Computed values

formula & symmetry & system & method & remark & isotropic ¹⁷⁷Hf hyperfine coupling a [MHz] & axial ¹⁷⁷Hf hyperfine coupling b (A∥ = a + 2b) [MHz] \\
\hline
monoclinic HfO2 & P21/c & Nb on Hf's site next to a vacancy of O, charge 0, spin 1/2, on the O site with 4 Hf at a mean 2.20 Å, about C1 symmetry, nucleus: Hf with 6 O at 2.02 to 2.26 Å, 3.33 Å from the atom with the most spin & PBEsol on HSE06 geometries & hardly checked against measurements for such a metal; the isotropic part lacks core polarization & -7.83 & -1.21 \\